GaN in No. 186, 1/3[1-100](0001) slip, slip between the narrowly spaced planes (glide set), 3% out-of-plane tension, p–V-type work against that constant normal stress counted; r2SCAN (remark: not checked against measurements); γ_usf with in-plane atomic positions held fixed and relaxation along the plane normal 1729 mJ/m²; normalized displacement at the GSFE curve maximum, with atoms relaxed only normal to the fault plane 0.5; peak restoring shear stress from the GSFE curve, normal-only relaxation 30.23 GPa; γ-surface energy at the full slip vector, atoms relaxed only perpendicular to the slip plane 44.5 mJ/m²
ion-pair dissociation of gaseous Ni(NH2) into Ni⁺ and NH2⁻ by electron impact; ωB97M-V//ωB97X-D3(BJ) (remark: not checked against measurements; the double hybrid and the other functionals disagree); 0 K thermochemical threshold energy 9.67 eV
the reaction Ta(NH2)F* → Ta(NH2)* + F* on N-terminated ε-TaN(10-11); r²SCAN+rVV10//rev-vdW-DF2 (remark: the same calculation in rev-vdW-DF2 missed its lab check); ETS − EIS, with the adsorbed reactant as initial state 1.21 eV
gas-phase reaction W(NtBu)2(NEt2)2 → W(NtBu)2(NEt2) + NEt2; PBE0-D3(BJ); r(W-N), leaving ligand, reactant geometry 1.958 angstrom; total bond order to the leaving ligand (Wiberg-Mayer analysis) 0.91; relaxed bond force constant k_relaxed for the bond that dissociates 376 N/m; Bader fragment charge of the leaving ligand before dissociation -0.48 e; electronic dissociation energy to frozen fragments 390 kJ mol⁻¹
SiBr2I2 surface species on a TaSi2(10-12) slab with silicon termination; rev-vdW-DF2 (remark: this method missed its lab check); ΔE_ads (negative for stable adsorption) -0.67 eV; energy of formation from HBr(g), SiH4(g), HI(g) and H2(g) -3.49 eV
rutile SnO2 in P42/mnm, N on O's site, neutral, 1 unpaired electron; HSE06; N–Sn distance to the 3 nearest Sn neighbors 2.10 angstrom; N–Sn stretching force constant for the 3 nearest Sn neighbors 9.6 eV/Å²; distance between N and its nearest O neighbour 2.66 angstrom; k_stretch(N–O) for the nearest O 4.7 eV/Å²
hydroxylated α-Al2O3(0001) surface with 15.3 bridging OH groups per nm², surface O atom (bonded to H and Al, and to Si of the adsorbate; donating 2 H bonds to O; 0.3 Å above the adsorbate-free surface's top heavy atom) beside intact adsorbed SiH2I2, surface concentration Γ = 0.73 nm⁻²; r²SCAN+rVV10; O-H bond distance 1.00 angstrom; O-Al bond distance 1.96 angstrom; oxygen–silicon bond distance to the adsorbate 1.76 angstrom; H-to-acceptor separation in the shortest hydrogen bond donated to oxygen 1.93 angstrom
amorphous TiO2 with 4.1×10¹⁴ OH/cm², reaction O-[C4H12NSi]* + Ru(EtCp)2 → O-Ru(EtCp)* + [C4H12NSi]EtCp* (Ru(EtCp)2 = bis(ethylcyclopentadienyl)ruthenium) at a full inhibitor layer of bis(dimethylamino)dimethylsilane (bound by SiMe2(NMe2)2 + H* → SiC4H12N* + C2H7N; 2.0 per nm²), less one molecule per cell,, surface cell area 1.46 nm², p = 10 Pa; transition-state theory on r²SCAN+rVV10 (remark: not checked against measurements; an unconfirmed saddle; one patch of a glass that a learned potential made; with estimated vibrations); log10 of the forward prefactor in s⁻¹ at 250 °C, with the adsorbed state as the initial state 12.7; log10(k/s⁻¹) from the adsorbed state at 250 °C -22.4